Calculated properties

KHTe(0 1 1) (Pbca, #61) by r2SCAN+rVV10 → E$_{surf}$ 0.2 J m⁻²
MnTiO3 (R3c) by r2SCAN+U → crystal density 4.65 g/cm³, energy relative to the most stable decomposition products 37 meV/atom; vs measured: density 4.68 g/cm³ (LiNbO3 structure (MnTiO3-II))
GaCd$_2$Mg$_5$(1 0 1) (I4/mcm, #140) by r2SCAN → E$_{surf}$ 0.6 J m⁻²
V$_3$Tl$_2$O$_7$ (Cm, #8) by r2SCAN+U → formation energy per atom -2.1 eV atom⁻¹
Y2RhIrTe2 (I-42d), temperature: 300 by Boltzmann equation in PET-MAD, on a structure that the potential relaxed and DFT didn't → wave-like tunneling fraction of κ$_L$ at room temperature from the Boltzmann transport equation with a machine learning potential 6.59 %, relative weight of the four-phonon channel in the scattering of phonons that carry heat, from MLIP-based Boltzmann transport at room temperature 4.7 %, mean free path above which phonons carry half of the heat at room temperature (Boltzmann transport, machine-learned potential) 39.8 nm, κ$_L$ along a at room temperature (MLIP, BTE) 2.60 W/m·K, b-axis lattice thermal conductivity at room temperature (machine-learned interatomic potential, phonon BTE) 2.60 W/m·K, κ$_{ph}$ ∥ c (300 K, BTE, ML potential) 2.46 W/m·K
Mg$_4$YNaSe$_6$ (P-3m1, #164), temperature: 300 by Boltzmann equation in PET-MAD, on a structure that the potential relaxed and DFT didn't → MLIP-BTE ⟨κ$_{lat}$⟩ at room temperature 6.08 W/m·K, MLIP-BTE lattice thermal conductivity κ$_L$ in the best-conducting direction at room temperature 7.88 W/m·K, MLIP-BTE phonon thermal conductivity at room temperature, minimised over all directions 2.49 W/m·K, ratio of maximum to minimum directional lattice thermal conductivity at room temperature from the Boltzmann transport equation with a machine learning interatomic potential 3.16, average lattice thermal conductivity without isotope scattering at room temperature from the Boltzmann transport equation with a machine-learned interatomic potential 6.39 W/m·K, mean frequency-normalised phonon linewidth at room temperature from MLIP-based Boltzmann transport 1.20 %
PdBr$_2$ (P2$_1$/c, #14) by r2SCAN+rVV10 → maximum directional lattice thermal conductivity at room temperature from the Boltzmann transport equation with r2SCAN 1.98 W/m·K
Cu$_3$Se$_4$ (Amm2, #38) by r2SCAN → net magnetic moment μ 0.0 μB per atom
Ge$_3$Se$_2$ (P-3m1, #164) by r2SCAN+rVV10 → volume 25 Å^3/atom
ordered BeSe$_{0.8}$S$_{0.2}$ (P-4m2, #115) by r2SCAN+rVV10 → volume 16 Å^3/atom
Ge2ON2 (Cmc21), temperature: 300 by HSE06 → phonon thermal conductivity in the direction of highest conductivity at room temperature from HSE06 Boltzmann transport calculations 50.65 W/m·K, directionally averaged lattice thermal conductivity κ$_L$ of the isotopically pure crystal at room temperature from the HSE06 phonon BTE 45.11 W/m·K, fraction of the scattering of heat-carrying phonons arising from four-phonon (4ph) processes in an HSE06 Boltzmann transport calculation at room temperature 8.0 %, thermal-conductivity-weighted median phonon mean free path at room temperature from HSE06 BTE calculations 243.2 nm, κ$_{ph}$(300 K) along a from HSE06 Boltzmann transport calculations 31.92 W/m·K, HSE06 phonon thermal conductivity in the b direction at room temperature from Boltzmann transport theory 46.29 W/m·K
ZrNb2 (Fd-3m) by r2SCAN+D4 (remark: the magnetic order is undecided) → maximum magnetic moment on an individual atom 0.14 μB, magnetic polarization J 0.08 T, abs(P(E$_F$)) 15 %, E(lowest non-FM order) − E(FM) 2 meV per magnetic atom